Computed values

At the r2SCAN+rVV10 level, a substrate-free ZrO$_2$ film 6 cation layers thick, cut parallel to the (010) plane of the monoclinic P21/c crystal (with 1 H2O taken up on each face per 27 Å² cell) (remark: not checked against measurements) shows a surface stress along the 5.13 Å cell edge (tensile positive) of 0.27 N/m, a surface stress perpendicular to the 5.13 Å cell edge (tensile positive) of 1.44 N/m and an absolute value of the shear surface stress τ$_{xy}$ with x parallel to the 5.13 Å lattice vector of 1.26 N/m.